a free-standing (111) film of 5 cation layers cut from non-polar orthorhombic (Pbcn) ZrO2 (indexed on a 5.0 × 5.6 × 5.2 Å cell, with 2 × (O replaced by 2 F) on each face per 48 Å² cell) was studied in r2SCAN+rVV10 (remark: not checked against measurements; the Pbcn crystal isn't quite a minimum), where its relative change in interlayer spacing from the bulk value for cation layers 1 and 2 (layer 1 at the surface, mean of the two faces) equals 1.2 % and its relative change in interlayer spacing from the bulk value for cation layers 2 and 3 (layer 1 at the surface, mean of the two faces) equals 0.7 %.